Calculated properties

1. IrCo in I41/amd: LDA near-Fermi-level density of states (DOS, window half-width ≈ 0.2 eV) 1.314 states/eV per atom, ⟨vF⟩ 3.620 10⁵ m/s, near-EF spin polarization -19.14 %, largest atomic spin magnetic moment 0.589 Bohr magnetons
2. Li2CdSiS2Se2 in Fmm2: MACE-MPA-0 (machine-learned potential) lowest zone-centre optic mode frequency (negative when imaginary) 53.84 cm-1
3. Mg2Zn5S5Se2 in R3m: PET-OMat-S (machine-learned potential) elastic stiffness constant C44 21.40 GPa, Poisson's ratio (Hill) 0.309, longitudinal wave speed cL in a polycrystal 5.039 km/s, transverse elastic wave velocity in the polycrystal 2.648 km/s, θD from elastic constants 314.6 K
4. Cs2Rb2HgSb2 in R-3m: PBEsol (remark: doubtful) static εr 8.5
5. MoRu4Cu in I422: r²SCAN E_form 0.42 eV per atom
6. Ag2AuIn in P4/mmm: SCAN+rVV10 E_form -0.14 eV per atom
7. TaRh in Pmma: SevenNet-l3i5 (machine-learned potential) atomic volume 16.1 Å3/atom
8. TiSn3S8 in R-3m, (11-20) biaxial strain, ε = -1%: MACE-MPA-0 (machine-learned potential) E_strain 1.446 meV per atom, average in-plane stress (tensile positive) -1.024 GPa